amorphous Si2N2O with 1.7 NH2, 3.4 OH and 3.4 NH per nm², etch step (*NH)2(*O)Si(OH) + HF(g) + HF(g) → (*NH)2(*O)SiF + HF(g) + H2O(g) (HF replacing OH, with a second HF as the proton's relay), at the Si that starts bonded to O at 1.62, O at 1.66, N at 1.70 and N at 1.73 Å, whose 1.62 Å bond breaks, 1.18 nm² cell
functional: HSE06-D3(BJ)//r2SCAN+rVV10
remark: its edge-sharing tetrahedra may be unusually reactive; one patch of a glass that a learned potential made; one site of one small amorphous model; the surface is metastable, as it has a lower form
calculated thin-slab band gap including surface states after the reaction step and removal of any gaseous product: 5.19 eV
highest occupied orbital energy ε$_{HOMO}$ of the slab relative to E$_{vac}$ (post-step, any volatile product removed): -6.20 eV
slab LUMO energy vs. vacuum after reaction, with any gas-phase product removed: -1.01 eV

amorphous Si$_3$N$_4$ substrate covered with NH$_2$ at 4.3 per nm² and NH at 4.3 per nm², etch step (*N)3SiF + HF(g) + H2O(g) → (*N)2SiF2 + *NH + H2O(g) (HF breaking the Si-N back bond, with H2O as the proton's relay), at the Si that starts bonded to F at 1.61, N at 1.74, N at 1.74 and N at 1.75 Å, whose 1.74 Å bond breaks, 1.16 nm² cell
functional: r2SCAN+rVV10
remark: one patch of a glass that a learned potential made; one site of one small amorphous model; the surface is metastable, as it has a lower form
calculated thin-slab energy gap before the reaction step, taking surface states into account: 3.86 eV

Ge(111) with a single chlorine atom chemisorbed on each first-layer germanium atom, etch step (*Ge)3GeCl + HF(g) → (*Ge)3GeF + HCl(g) (HF replacing Cl), 1.25 nm² cell
functional: HSE06-D3(BJ)//r2SCAN+rVV10
remark: its k-points omit Γ, so the gap may be too wide
calculated thin-slab energy gap before the reaction step, taking surface states into account: 1.72 eV
E$_{HOMO}$ (slab, before reaction, vs. vacuum): -6.53 eV
slab LUMO energy vs. vacuum before the reaction step: -4.81 eV
calculated electronic gap of the thin slab model at the TS geometry, counting surface states: 1.66 eV
calculated thin-slab band gap including surface states after the reaction step and removal of any gaseous product: 1.72 eV
highest occupied orbital energy ε$_{HOMO}$ of the slab relative to E$_{vac}$ (post-step, any volatile product removed): -6.63 eV

α-cristobalite SiO$_2$(101) surface with 4.9 single silanol groups/nm², reaction O-SiH2(NEt2)* + NH2 → O-SiH(NEt2)* + NH3 (hydrogen abstraction by a radical; following O-H* + SiH2(NEt2)2 → O-SiH2(NEt2)* + HNEt2; the grafted Si is bonded to one O of the surface), 1.63 nm² cell
functional: HSE06-D3(BJ)//r2SCAN+rVV10
calculated E$_{LUMO}$ − E$_{HOMO}$ of the thin slab before the step (surface states counted): 6.03 eV
pre-reaction HOMO level of the slab relative to E$_{vac}$: -6.90 eV
energy of the slab's lowest unoccupied state relative to the vacuum level before reaction: -0.88 eV
calculated E$_{gap}$ (thin slab, incl. surface states, TS): 3.20 eV
calculated thin-slab band gap including surface states after the reaction and removal of any gaseous product: 2.91 eV
highest occupied orbital energy E$_{HOMO}$ of the reacted slab (vacuum level at zero, any gaseous product desorbed): -5.33 eV

Si$_{0.5}$Ge$_{0.5}$(100) surface with OH on the Si atom and H on the Ge atom of every dimer, on alternating sides of the dimer row, etch step (*Ge)2(*GeH)Si(OH) + HF(g) → (*Ge)2(*GeH)SiF + H2O(g) (HF replacing OH), at the Si that starts bonded to O at 1.66, Ge at 2.39, Ge at 2.39 and Ge at 2.46 Å, whose 1.66 Å bond breaks, 1.22 nm² cell
functional: HSE06-D3(BJ)//r2SCAN+rVV10
remark: its k-points omit Γ, so the gap may be too wide; one random arrangement of the alloy
calculated thin-slab energy gap before the reaction step, taking surface states into account: 1.89 eV
E$_{HOMO}$ (slab, before reaction, vs. vacuum): -4.99 eV
slab LUMO energy vs. vacuum before the reaction step: -3.10 eV
calculated electronic gap of the thin slab model at the TS geometry, counting surface states: 1.89 eV
calculated thin-slab band gap including surface states after the reaction step and removal of any gaseous product: 1.89 eV
highest occupied orbital energy ε$_{HOMO}$ of the slab relative to E$_{vac}$ (post-step, any volatile product removed): -5.23 eV

H-Si(100) surface (2×1, 1 H on each dimer atom), etch step F2(g) → F (on a further Si and a further Si) + F (on a further Si), with the surface's Si-Si and Si-Si parted (the first reaction of F2 near the Si-O back bond of (*O)2(*SiH)SiH; O inserted in two of its back bonds), 1.18 nm² cell
functional: HSE06-D3(BJ)//r2SCAN+rVV10
remark: its k-points omit Γ, so the gap may be too wide
calculated thin-slab energy gap before the reaction step, taking surface states into account: 2.23 eV
E$_{HOMO}$ (slab, before reaction, vs. vacuum): -5.53 eV
slab LUMO energy vs. vacuum before the reaction step: -3.29 eV
calculated electronic band gap of the product-adsorbed thin slab, with surface states included: 1.46 eV

bare (100) surface of MgO, etch step HF(g) → F (on 1 Mg) + H (on 1 O) (HF splitting its H-F bond, starting over Mg and O), 1.41 nm² cell
functional: HSE06-D3(BJ)//r2SCAN+rVV10
calculated thin-slab energy gap before the reaction step, taking surface states into account: 4.86 eV
E$_{HOMO}$ (slab, before reaction, vs. vacuum): -6.12 eV
slab LUMO energy vs. vacuum before the reaction step: -1.26 eV
calculated electronic band gap of the product-adsorbed thin slab, with surface states included: 4.94 eV

hydrogen-terminated Si(001)-2×1 surface with an in-plane strain of +1.5%, neutral Sn atom on Si's site, 2.44 nm² cell
functional: r2SCAN+rVV10
remark: its k-points omit Γ, so the gap may be too wide
calculated gap of the thin slab with its surface states (with Sn in the top atomic layer): 1.27 eV
calculated gap of the thin slab with its surface states (with Sn in the second atomic layer): 1.27 eV